Computed values

PET-OMat-S (machine-learned potential) gives the neutral H interstitial (H_i) in Ir3 Mg1 (I4/mmm) (32-atom cell, Ir-rich) a defect formation enthalpy ΔH_f of 0.4 eV.
r²SCAN gives the neutral Li interstitial (Li_i) in Ni4 O8 Zn1 (R-3m) (26-atom cell, from the pure elements) (remark: not the ground state; doubtful) a defect formation enthalpy ΔH_f of -3.3 eV.